Calculated properties

crystal; space group; theory; remark; result
Mg3CdO4; Pmn21; r2SCAN meta-GGA; signs depend on the cell's orientation; "piezoelectric strain coefficient (d15) 9.3 pC/N; piezoelectric strain coefficient (d24) 9.7 pC/N; piezoelectric strain coefficient (d31) 9.0 pC/N; piezoelectric strain coefficient (d32) 9.1 pC/N; piezoelectric strain coefficient (d33) -20.2 pC/N"
FeTa2S6; Cm; r2SCAN and r2SCAN+rVV10; -; "electronic permittivity 11.7; ionic permittivity 2.56; refractive index 3.43; birefringence 1.313; reflectance below the gap 0.301; electronic polarisability 30.9 Å³ per formula unit"